{"compound": "one P atom on free-standing pristine monolayer 1H-WSe2", "system": "where it lands", "method": "r2SCAN+rVV10", "calculated electronic bandgap at the Gamma point (periodic sheet, 81 atoms) [eV]": 0.67}